First-principles data

Formula	Symmetry	System	Theory	Remark	Result
Zn$_{2}$SSe	P3m1	(0001) plane strained biaxially by +3%	PET-OMat-S (machine-learned potential)	-	energy relative to the unstrained cell 14.94 meV/atom; mean in-plane stress, positive in tension 3.459 GPa
rutile ferrous fluoride	P4$_{2}$/mnm	(001) plane strained biaxially by +1%	MACE-MPA-0 (machine-learned potential)	-	energy relative to the unstrained cell 0.853 meV/atom; mean in-plane stress, positive in tension 1.034 GPa
zinc manganese telluride ZnMnTe$_{2}$	Pmmm	biaxially strained by +2.25% in the (010) plane, cell otherwise fixed	SevenNet-l3i5 (machine-learned potential)	-	energy relative to the unstrained cell 7.514 meV/atom; mean in-plane stress, positive in tension 2.169 GPa
beta-trilithium phosphate	-	(100) plane strained biaxially by -0.75%	PET-MAD-S 1.6 (machine-learned potential)	-	energy relative to the unstrained cell 0.443 meV/atom; mean in-plane stress, positive in tension -1.011 GPa
Ni$_{3}$Sn$_{2}$Bi$_{2}$ intermetallic	C2/m	(010) plane strained biaxially by -3%	r2SCAN	-	energy relative to the unstrained cell 16.21 meV/atom; mean in-plane stress, positive in tension -4.862 GPa
tungsten molybdenum sulfide W$_{2}$MoS$_{6}$	-	freestanding sheet, in-plane uniaxial ε = +0.8%, ⊥ shortest lattice translation	PET-MAD-S 1.6 (machine-learned potential)	-	energy relative to the unstrained cell 0.785 meV/atom; uniaxial stress, positive in tension 1.055 N/m
Fe$_{6}$CoPt intermetallic	P4/mmm	ε = -3% along [110], all other strain components zero	EAM (force field)	-	energy relative to the unstrained cell 9.119 meV/atom; uniaxial stress, positive in tension -8.535 GPa
tungsten disulphide	P6$_{3}$/mmc	[11$\bar{2}$0] axis strained uniaxially by +3%	RPBE	doubtful: it includes the strain energy of another functional's geometry	energy relative to the unstrained cell -2.923 meV/atom
rock-salt MgS	Fm-3m	+3% biaxial strain in the (001) plane	PBE+D3	-	energy relative to the unstrained cell 14.79 meV/atom; mean in-plane stress, positive in tension 4.240 GPa
Ti$_{5}$Nb intermetallic	Pmmm	(010) plane strained biaxially by +2.4%	PET-MAD-S 1.6 (machine-learned potential)	-	energy relative to the unstrained cell 7.324 meV/atom; mean in-plane stress, positive in tension 2.864 GPa
Ni$_{2}$GeSi	Pmc2$_{1}$	(001) plane strained biaxially by +3%	SevenNet-l3i5 (machine-learned potential)	-	energy relative to the unstrained cell 9.442 meV/atom; mean in-plane stress, positive in tension 3.998 GPa
CuInO2	R3m	+1.5% uniaxial strain along [11-20]	PET-OMAD-S (machine-learned potential)	-	energy relative to the unstrained cell -0.426 meV/atom; uniaxial stress, positive in tension -0.715 GPa
titanium zirconium tantalum silicide TiZr$_{2}$Ta$_{5}$Si$_{4}$	Cmm2	[010] axis strained uniaxially by -3%	r2SCAN	doubtful	energy relative to the unstrained cell 14.72 meV/atom
Ge$_{3}$Si$_{3}$N$_{8}$	P$\bar{6}$	(0001) plane strained biaxially by -1.5%	PET-OMat-S+D3(BJ) (machine-learned potential)	-	energy relative to the unstrained cell 7.259 meV/atom; mean in-plane stress, positive in tension -6.858 GPa
TaSnS$_{3}$Se	-	freestanding sheet, +2% in-plane biaxial strain	SevenNet-0 (machine-learned potential)	-	energy relative to the unstrained cell 4.775 meV/atom; mean in-plane stress, positive in tension 0.943 N/m
scandium bismuth oxide Sc$_{3}$BiO$_{6}$	R3	[0001] axis strained uniaxially by +0.5%	PBEsol	-	energy relative to the unstrained cell 0.098 meV/atom; uniaxial stress, positive in tension 0.741 GPa
PtNiAl$_{2}$ intermetallic	P2$_{1}$	biaxially strained by +1.6% in the (010) plane, cell otherwise fixed	PBE	-	energy relative to the unstrained cell 8.156 meV/atom; mean in-plane stress, positive in tension 5.682 GPa
Co$_{2}$Pd intermetallic	Immm	(001) plane strained biaxially by -1.5%	SevenNet-0 (machine-learned potential)	doubtful: it relaxed to a cell whose proportions differ from the given one's by over 8%	energy relative to the unstrained cell 4.189 meV/atom; mean in-plane stress, positive in tension -3.477 GPa
HgZnSeTe	P2	(001) plane strained biaxially by -3%	MACE-MPA-0 (machine-learned potential)	-	energy relative to the unstrained cell 8.075 meV/atom; mean in-plane stress, positive in tension -1.661 GPa
zinc-blende cadmium sulphide	-	[111] axis strained uniaxially by +0.75%	Stillinger-Weber (force field)	-	energy relative to the unstrained cell 0.483 meV/atom; uniaxial stress, positive in tension 0.831 GPa
AgCu$_{5}$Sn$_{2}$ intermetallic	Pmm2	(001) plane strained biaxially by -0.8%	PET-OMAD-S (machine-learned potential)	-	energy relative to the unstrained cell 0.744 meV/atom; mean in-plane stress, positive in tension -1.024 GPa
cadmium mercury zinc sulfide CdHgZn$_{2}$S$_{4}$	P3m1	biaxially strained by +2.4% in the (0001) plane, cell otherwise fixed	SevenNet-0 (machine-learned potential)	-	energy relative to the unstrained cell 9.963 meV/atom; mean in-plane stress, positive in tension 2.698 GPa
lithium lanthanum lead phosphide LiLaPbP$_{2}$	Pmmm	(001) plane strained biaxially by -1.5%	PET-OMat-S (machine-learned potential)	-	energy relative to the unstrained cell 4.333 meV/atom; mean in-plane stress, positive in tension -2.134 GPa
Al$_{6}$N$_{5}$P	Cm	(001) plane strained biaxially by -2%	MACE-MPA-0 (machine-learned potential)	-	energy relative to the unstrained cell 8.277 meV/atom; mean in-plane stress, positive in tension -5.582 GPa